{"formula": "P on Si's site near the interface of SiO2 on Si(001) (model 3)", "case": "1.5 Å into the amorphous SiO2 from interface 2, at a site bonded to 4 O, Fermi level at the VBM of Si, against black P and Si", "xc": "DFT (r2SCAN)", "remark": "one site in one model; includes a wider rearrangement of the stack; not checked against measurements", "formation energy (charge 0) [eV]": 4.38}
{"formula": "atomic Si adsorbed on Ru/Si-terminated CsCl-type RuSi(110) precovered with 6.2 C per nm²", "case": "supercell area of 0.97 nm²", "xc": "optB88-vdW//rev-vdW-DF2", "remark": "the same calculation in rev-vdW-DF2 missed its lab check on clean surfaces; the surface itself rearranges; may include a further rebuilding of the surface", "formation energy (against SiH4(g) and H2(g)) [eV]": 0.18, "change in adsorption energy from the clean surface (positive if weaker) [eV]": 0.13}
{"formula": "Rh(cyclo[CCHCHCHCH]) adsorbed on Si-terminated MnP-type RhSi(011) (axes b < a < c) precovered with 15.2 Si per nm²", "case": "supercell area of 1.58 nm²", "xc": "r²SCAN+rVV10//rev-vdW-DF2", "remark": "the same calculation in rev-vdW-DF2 missed its lab check on clean surfaces; the surface itself rearranges; an adsorbed state may be short-lived", "formation energy (against Rh(s), CH4(g) and H2(g)) [eV]": 4.51, "change in adsorption energy from the clean surface (positive if weaker) [eV]": -1.20}
{"formula": "O vacancy near the interface of an amorphous HfO2 layer on a WS2 monolayer", "case": "site with bonds to 3 Hf in the amorphous HfO2 layer, 1.6 Å from interface 2, EF at the top of the monolayer WS2 valence band, with respect to O2 molecules", "xc": "HISS", "remark": "one site in one model; not checked against measurements", "formation energy (charge 0) [eV]": 6.07}
{"formula": "O interstitial near the SiO2/4H-SiC(11-20) interface", "case": "interface 2, 1.0 Å into a-SiO2, charge +2: bonded to 2 Si, charge -2: bonded to 2 Si, EF at VBM of 4H-SiC, against gas-phase O2 molecules", "xc": "hybrid DFT (HSE06)", "remark": "one site in one model; not checked against measurements", "formation energy (charge 0) [eV]": -0.82}
{"formula": "copper interstitial close to the amorphous HfO2/amorphous In3GaZn2O8 interface", "case": "0.5 Å into the amorphous In3GaZn2O8 from interface 2, bonded to 4 O + 1 Zn at charge +3, bonded to 2 O + 1 Zn at charge +1, Fermi level at the VBM of amorphous In3GaZn2O8, against fcc Cu", "xc": "hybrid DFT (HSE06)", "remark": "one site in one model; includes a wider rearrangement of the stack; a hybrid's energy for a metal is a doubtful reference; not checked against measurements", "formation energy (charge +2) [eV]": -3.55, "formation energy (charge +1) [eV]": -1.26}
{"formula": "atomic H adsorbed on Si-terminated IrSi(011) (axes b < a < c) precovered with 10.2 P per nm²", "case": "1.57 nm² cell", "xc": "rev-vdW-DF2", "remark": "this method missed its lab check on clean surfaces; the surface itself rearranges", "formation energy (against H2(g)) [eV]": -0.14, "change in adsorption energy from the clean surface (positive if weaker) [eV]": 0.22}
{"formula": "CC(O)CCO* on Ir(100)", "xc": "optB88-vdW//rev-vdW-DF2", "remark": "the same calculation in rev-vdW-DF2 missed its lab check", "formation energy (against CH4(g), H2O(g) and H2(g)) [eV]": 5.70}
{"formula": "oxygen vacancy near the HfO2/GaN(0001) interface", "case": "0.8 Å into the amorphous HfO2 from interface 1, the Ga face, (0001), of GaN against HfO2, at a site bonded to 1 Ga + 2 Hf, Fermi level at the VBM of GaN, against O2 molecules", "xc": "DFT (r2SCAN)", "remark": "one site in one model; includes a wider rearrangement of the stack; not converged with the cell's size; a lower structure may be missing; not checked against measurements", "formation energy (charge +2) [eV]": 2.29}
{"formula": "amorphous gallium zinc oxide (5:1 Ga:Zn) with one O replaced by F", "case": "O site, originally CN = 4 with r(O–Ga) = 1.90, 1.92 Å and r(O–Zn) = 2.01, 2.12 Å, EC − EF = 0, w.r.t. ½F2 and ½O2", "xc": "HISS", "remark": "a learned potential made the glass; not checked against measurements; one site in one model; includes a lasting rearrangement of the glass", "formation energy (charge +1) [eV]": -0.13}
{"formula": "F on O's site in amorphous InGaZnO4 of low density (5.53 g/cm³)", "case": "at an O site originally bonded to Ga at 1.90 Å, Zn at 2.02 Å, In at 2.11 Å, Zn at 2.12 Å, Fermi level at the conduction band minimum, against ½F2 and ½O2", "xc": "DFT (r2SCAN)", "remark": "a learned potential made the glass; not checked against measurements; one site in one model; it settled at another place or with other bonds", "formation energy (charge +1) [eV]": -1.28}
{"formula": "HCO adsorbed on the Mo(110) surface precovered with 6.2 × 10^14 I atoms/cm²", "case": "supercell area of 1.12 nm²", "xc": "RPBE//rev-vdW-DF2", "remark": "the same calculation in rev-vdW-DF2 missed its lab check on clean surfaces", "formation energy (against CH4(g), H2O(g) and H2(g)) [eV]": 1.98, "change in adsorption energy from the clean surface (positive if weaker) [eV]": 1.02}